Formula; Symmetry; System; Method; Remark; Substitution energy [eV]
trigonal Hg₂SSe; #156; Br at the Se position, substitution level 1/9; DFT-PBE; doubtful: it includes the strain energy of another functional's geometry; -0.36
cubic C₄Si₃Sn; #215; B at the C position, substitution level 1/16; TPSS; doubtful: it includes the strain energy of another functional's geometry; 1.57
trigonal GaIn₃SSe₃; #156; Pb at the In position (site 1 of 3), (0001) biaxial strain ε∥ = +3% (ordered-cell indexing), 1 of 12 sublattice sites; PBE+D3(BJ); -; 1.18
B2 TiZn; Pm-3m; Hf substituting for Ti, 1 in 16; DFT-PBE; -; 0.08
trigonal Ge₃Si; #156; C at the Si position (site 1 of 2), substitution level 1/8; DFT-PBE; -; 2.40
HfS₂ (hafnium disulphide); -; Br at the S position in a sheet, substitution level 1/24; DFT-PBE; doubtful; 0.32
tetragonal SnS₂ (tin(IV) sulfide); #141; Br at the S position, substitution level 1/16; rSCAN; doubtful: it includes the strain energy of another functional's geometry; 0.10
trigonal AlAsGaSb; #156; Te at the Sb position, (0001) biaxial strain ε∥ = -2% (ordered-cell indexing), 1 of 9 sublattice sites; DFT (LDA); doubtful; 0.20
monoclinic GaIn₂Sb₃; #6; Sn at the Sb position (site 2 of 6), substitution level 1/12; PET-OMAD-S (machine-learned potential); -; 0.66
MgZn3O4; I-42m; Al substituting for Zn (site 2 of 2), 1 in 12; PBE+D3; -; -2.49
wurtzite magnesium telluride; #186; In at the Mg position, substitution level 1/18; DFT (LDA); doubtful: it includes the strain energy of another functional's geometry; 2.02
monoclinic AsGaIn₂N₂; #5; Si at the N position (next to 2 Ga and 2 In), substitution level 1/10; DFT-PBEsol; -; 0.39
OsSe2; Pa-3; Bi substituting for Se, 1 in 16; DFT-PBE; -; 2.30
trigonal In₃N₄Tl; #156; Cd at the In position (site 2 of 3), substitution level 1/12; DFT-PBEsol; -; 2.12
tetragonal NbRu₂Ti; #123; Mn at the Ru position, substitution level 1/16; DFT-PBEsol; -; 0.05
tetragonal Ag₂O (silver(I) oxide); #134; As at the O position, -1.6% biaxial strain in the (001) plane, 1/8 doping; MACE-MPA-0 (machine-learned potential); -; 1.23
galena (lead(II) sulfide); -; Cl at the S position, substitution level 1/16; DFT-PBE; -; -0.20
triclinic Al₄As₃Ga₄Sb₅; #1; Sn at the Ga position (site 1 of 4), substitution level 1/8; PET-OMAD-S (machine-learned potential); -; 0.49
orthorhombic PtSiTi; #62; In at the Si position, substitution level 1/8; PET-MAD-S 1.6 (machine-learned potential); -; 2.09
C15 HfNi2; Fd-3m; Au substituting for Ni, 1 in 16; MACE-MPA-0 (machine-learned potential); -; 0.55
rock-salt NaF; Fm-3m; Ag substituting for Na, 1 in 16; PET-OMat-S (machine-learned potential); -; 3.64
defect chalcopyrite ZnGa2S4; I-4; Cl substituting for S, 1 in 20; DFT-PBEsol; -; 1.27
VFeCoGe; F-43m; Cr substituting for V, 1 in 8; PET-OMat-S (machine-learned potential); -; 0.64
orthorhombic CdIPSr; #25; In at the Cd position, substitution level 1/8; SevenNet-0 (machine-learned potential); -; 0.08